Computed values

| crystal | case | method | remark | result |
|---|---|---|---|---|
| clean Si(001)-2×1 | reaction H2O(g) → OH* + H* (dissociative adsorption) at facing atoms of two dimer rows (bare Si and bare Si), 2.36 nm² cell | r2SCAN+rVV10 | - | ΔE_ZPE for the forward barrier from the adsorbed state -0.18 eV; zero-point vibrational energy (ZPVE) correction to the transition state energy with respect to the isolated reactants -0.07 eV; ZPE contribution to the adsorption energy of the intact reactant 0.11 eV |
| ZnF2 (110) | ligand transfer F* + SnCl4 → Cl* + SnFCl3, which hands Cl to a top Zn atom (originally bonded to 5 F), cell area 1.65 nm² | r2SCAN+rVV10 | - | zero-point vibrational energy correction to the barrier from the adsorbed state 0.01 eV; ΔZPE‡ (separated reactants → TS) 0.03 eV; ZPVE correction to the adsorption energy before reaction 0.02 eV |
| H-covered Ge(111) with one adatom bound to each topmost Ge | etch step (*Ge)SiH3 + HF(g) + H2O(g) → *GeH + H2O(g) + SiH3F(g) (HF breaking the last Si-Ge back bond, with H2O as the proton's relay), in-plane cell area of 1.25 nm² | r2SCAN+rVV10 | - | ZPE(TS) − ZPE(adsorbed reactant) 0.03 eV; zero-point correction to the barrier measured from the separated reactants 0.19 eV; change in zero-point energy on co-adsorption of the two molecules before they react 0.16 eV; ZPE correction to the reaction energy (separated reactants → separated products) 0.02 eV |
| (100)-oriented Si0.5Ge0.5 with every surface dimer passivated as Si–OH and Ge–H, on alternate sides of the dimer row | etch step (*Ge)2(*GeH)Si(OH) + HF(g) + HF(g) → (*Ge)(*GeH)SiF(OH) + *GeH + HF(g) (HF breaking the Si-Ge back bond, with a second HF as the proton's relay), at the Si atom initially bonded to one O (1.66 Å) and three Ge (2.39, 2.39, 2.46 Å), 2.39 Å bond cleaved, 1.22 nm² surface cell | r2SCAN+rVV10 | one random arrangement of the alloy | ZPE(TS) − ZPE(adsorbed reactant) -0.18 eV; zero-point correction to the barrier measured from the separated reactants 0.00 eV; change in zero-point energy on co-adsorption of the two molecules before they react 0.17 eV; ZPE correction to the reaction energy (separated reactants → separated products) 0.03 eV |
| hydroxylated α-Al2O3(0001), with 5.1 terminal OH and 5.1 bridging OH per nm² | reaction O-H* + InMe3 → O-InMe2* + CH4 (first ligand exchange), 1.37 nm² cell | r2SCAN+rVV10 | - | ΔE_ZPE for the forward barrier from the adsorbed state -0.10 eV; zero-point vibrational energy (ZPVE) correction to the transition state energy with respect to the isolated reactants -0.03 eV; ZPE contribution to the adsorption energy of the intact reactant 0.07 eV; ZPE correction to the reaction energy from separated reactants to separated products 0.05 eV |
| amorphous SiO2 with 4.1 OH/nm² | reaction O-H* + O-VCl3* → (O)2VCl2* + HCl (later ligand exchange; following O-H* + VCl4 → O-VCl3* + HCl; the grafted V is bonded to one O and one OH of the surface), surface supercell of 1.45 nm² | r2SCAN+rVV10 | one patch of a glass that a learned potential made | zero-point correction to the activation barrier -0.14 eV; zero-point vibrational contribution to the energy of reaction to the separated products -0.15 eV |
| clean InN(10-10) | reaction Ga(C2H5)3(g) → Ga(C2H5)2* + C2H5* (dissociative adsorption; Ga(C2H5)2 goes to the N atom and C2H5 to the In atom) at two bonded surface atoms (bare In and bare N), 1.61 nm² cell | r2SCAN+rVV10 | - | zero-point correction to Ea from the adsorbed state 0.00 eV; difference in zero-point energy between the transition state and the separated reactants -0.03 eV; change in zero-point energy on adsorption, before reaction -0.03 eV; ΔZPE of reaction (separated reactants → product) 0.01 eV |
| HfF4 (100) | ligand transfer F* + Al(C2H5)3 → C2H5* + AlF(C2H5)2, which hands C2H5 to a top Hf atom (originally bonded to 6 F), cell area 1.52 nm² | r2SCAN+rVV10 | - | zero-point vibrational energy correction to the barrier from the adsorbed state -0.03 eV; ΔZPE‡ (separated reactants → TS) 0.01 eV; ZPVE correction to the adsorption energy before reaction 0.04 eV; ZPE correction to the reaction energy (separated reactants → separated products) -0.02 eV |
| hydroxylated bixbyite In2O3(111), with 3.4 bridging OH per nm² | reaction O-H* + InBr3 → O-InBr2* + HBr (first ligand exchange), 1.78 nm² cell | r2SCAN+rVV10 | the saddle may be that of another motion | zero-point correction to Ea from the adsorbed state -0.14 eV; difference in zero-point energy between the transition state and the separated reactants -0.12 eV |
| bare Pt(111) | reaction CoCp(CO)2 → Co(C5H5)(CO)* + CO* (dissociative adsorption), 1.07 nm² cell | r2SCAN+rVV10 | a structure isn't fully relaxed; its electronic state is in doubt | zero-point correction to Ea from the adsorbed state -0.02 eV; difference in zero-point energy between the transition state and the separated reactants -0.02 eV; ΔZPE of reaction (separated reactants → product) -0.01 eV |
| non-crystalline Si3N4 with surface concentrations [NH2] = 4.3 nm⁻² and [NH] = 4.3 nm⁻² | etch step (*N)2(*NH)Si(NH2) + HCl(g) → (*N)2(*NH)SiCl + NH3(g) (HCl replacing NH2), scission of the 1.71 Å bond at the Si with starting Si-N bonds of 1.71, 1.71, 1.81 and 1.85 Å, in-plane cell area 1.16 nm² | r2SCAN+rVV10 | a proton is already shared or passed in the adsorbed state; one patch of a glass that a learned potential made; one site of one small amorphous model; the saddle covers only a later part of the step; the surface is metastable, as it has a lower form | ZPE(TS) − ZPE(adsorbed reactant) 0.01 eV |
| hydroxylated β-Ga2O3(010) bearing 5.8 terminal and 5.8 bridging OH groups per nm² | reaction O-H* + SiH2Cl2 → O-SiH2Cl* + HCl (first ligand exchange), simulation cell of area 1.37 nm² | r2SCAN+rVV10 | other bonds change too | zero-point correction to the activation barrier (from an intermediate) -0.16 eV; zero-point vibrational energy (ZPVE) correction to the transition state energy with respect to the isolated reactants 0.03 eV; ZPE correction to the reaction energy from separated reactants to separated products -0.11 eV |
| pristine rutile GeO2(110) | etch step *Ge + *OH + HBr(g) → *Ge-Br + H2O(g) (HBr turning OH into H2O; once the site has reacted with 1 HBr), in-plane cell area of 1.07 nm² | r2SCAN+rVV10 | sensitive to the slab's thickness | ZPE(TS) − ZPE(adsorbed reactant) -0.04 eV; zero-point correction to the barrier measured from the separated reactants 0.01 eV; change in zero-point energy upon adsorption, before reaction 0.05 eV; ZPE correction to the reaction energy (separated reactants → separated products) 0.03 eV |
| H/Ge(110) surface, H-covered everywhere but the reaction site | reaction CH3* + H* → CH4(g) (recombinative desorption) at two top atoms that face each other across a trough (Ge-CH3 and Sn-H), surface supercell of 1.36 nm² | r2SCAN+rVV10 | - | ΔZPE of the activation barrier, relative to the path's initial state -0.09 eV; zero-point vibrational contribution to the energy of reaction to the separated products 0.04 eV |
| bare anatase TiO2(101) | reaction ZnEt* → Zn* + Et* (further dissociation; following ZnEt2 → ZnEt* + Et*; the grafted Zn is bonded to two O of the surface), 1.16 nm² cell | r2SCAN+rVV10 | - | zero-point correction to the activation barrier -0.02 eV; difference in zero-point energy between products and reactants (products minus reactants) -0.02 eV |
| bare monoclinic HfO2(-111) | ligand transfer O* + SOF2 → O-SOF* + F*, which hands F to a top Hf atom (originally bonded to 6 O), 1.31 nm² cell | r2SCAN+rVV10 | - | zero-point vibrational energy correction to the barrier from the adsorbed state -0.01 eV; ΔZPE‡ (separated reactants → TS) 0.02 eV; ZPVE correction to the adsorption energy before reaction 0.03 eV; ΔZPE of reaction (separated reactants → product) 0.06 eV |
| a-Si2N2O (1.7 NH2 nm⁻², 3.4 OH nm⁻², 3.4 NH nm⁻²) | etch step (*NH)2(*O)SiF + H2O(g) → (*NH)2SiF(OH) + *OH (H2O breaking the Si-O back bond), before its 1.64 Å bond breaks, the reacting Si has bonded neighbors F at 1.59 Å, O at 1.64 Å and N at 1.69 and 1.71 Å, simulation cell area 1.18 nm² | r2SCAN+rVV10 | one patch of a glass that a learned potential made; one site of one small amorphous model; the surface is metastable, as it has a lower form | ZPE(TS) − ZPE(adsorbed reactant) -0.13 eV; zero-point correction to the barrier measured from the separated reactants -0.01 eV; change in zero-point energy upon adsorption, before reaction 0.12 eV |
| clean RuO2(110) slab | etch step *OH + *OH → *O + H2O(g) (H2O forming from OH and a neighbouring OH; once the site has reacted with 2 HBr), cell area 1.18 nm² | r2SCAN+rVV10 | r2SCAN+rVV10's magnetism here may be an artefact; the initial surface may have a lower form | zero-point correction to the activation barrier -0.16 eV; ΔZPE for the step to the separated products -0.15 eV |
| LiF (100) | ligand transfer F* + SiCl2(CH3)2 → Cl* + SiFCl(CH3)2, which hands Cl to a top Li atom (originally bonded to 5 F), cell area 1.18 nm² | r2SCAN+rVV10 | - | zero-point vibrational energy correction to the barrier from the adsorbed state -0.02 eV; ΔZPE‡ (separated reactants → TS) -0.02 eV; ZPVE correction to the adsorption energy before reaction 0 eV |
| pristine Al(111) surface | reaction F* + BF2* → BF3 (ligand's removal by a reducing agent's fragment; following BF3 → BF2* + F*; the grafted B is bonded to one Al of the surface), surface supercell of 1.10 nm² | r2SCAN+rVV10 | - | zero-point correction to the activation barrier -0.01 eV; zero-point vibrational contribution to the energy of reaction to the separated products 0.04 eV |